Simulation summary

crystal & symmetry & case & functional & remark & result \\
\hline
Nb & Im-3m & jump of one host Nb atom into a neighboring Nb vacancy, 2.86 Å jump with fractional vector 0.5, 0.5, 0.5 & GGA-PBEsol & not checked against measurements & energy barrier 0.60 eV \\
Cu(110) surface carrying 16.7 adsorbed bromine atoms per nm², with no termination before adsorption & - & lateral cell area of 0.72 nm² & r²SCAN+rVV10 & a rebuilt layer, which a real surface needn't reach; this method missed its lab check on level shifts & work function 5.89 eV; change in work function from the unmodified surface 1.35 eV \\
NiSi(010) (clean surface, Pnma indexing, b = shortest axis) & - & Si atom (in F3Si; bonded to 3 F, and to Si of the surface) of reacted SiF4 (split into F3Si (on Si) and F (on Si)), 0.89 nm⁻² coverage & r²SCAN ΔSCF on r²SCAN+rVV10 geometries & its lab check passed, but had no case like this; the thin slab distorts; the surface is metastable, as it has a lower form; other products may be lower & core-level Si 2p3/2 binding energy (from the Fermi level, calibrated to one measured line) 102.29 eV; core-level Si 2p3/2 binding-energy shift (relative to the substrate's own line) 2.73 eV; initial-state part of the Si 2p3/2 shift (relative to the substrate's own line) 0.97 eV; final-state (screening) part of the Si 2p3/2 shift (relative to the substrate's own line) 1.76 eV \\
Ru(0001)-(2×2) with 0.25 ML of O in hcp sites & - & C atom (bonded to H and 2 C, and to Ru of the surface) of intact adsorbed MgCp2, 0.99 nm⁻² coverage & r²SCAN ΔSCF on r²SCAN+rVV10 geometries & not checked against measurements; partly dissociated, with a bond stretched by over 18% & core-level C 1s binding-energy shift (relative to C bonded to H, 2 C and Mg in gaseous MgCp2, after adding the adsorbate-free surface's work function) -1.30 eV; initial-state part of the C 1s shift (relative to C bonded to H, 2 C and Mg in gaseous MgCp2, after adding the adsorbate-free surface's work function) 1.21 eV; final-state (screening) part of the C 1s shift (relative to C bonded to H, 2 C and Mg in gaseous MgCp2, after adding the adsorbate-free surface's work function) -2.51 eV \\